Simulation summary

Tm₂SnS₅ (Imm2, orthorhombic) by r2SCAN → bulk modulus 46 GPa
Pb₃ZnO₄ (P2₁3, cubic) by r²SCAN with independent particles and HSE06's gap, at long wavelengths → long-wave birefringence by independent particles 0.000, long-wave refractive index by independent particles 2.14
orthorhombic perovskite sodium trifluoromanganate by r²SCAN+U → bulk modulus 67 GPa
MnTiO4 (I41md) by r²SCAN+U → largest atomic moment 2.56 μB, magnetisation 0.00 T, lead of parallel spins over the best other order -6 meV per magnetic atom
Si₅As₆H₂ (I4̄3m, cubic) by r2SCAN → energy of formation -0.1 eV per atom
Ti5C4O (I4/m) by r2SCAN → energy of formation -1.4 eV per atom
Ra₂LaHg₂Zn (P4/mmm, tetragonal) by r2SCAN → net moment 0.0 μB per atom
Heusler LiAg₂Sn by r2SCAN → bulk modulus 69 GPa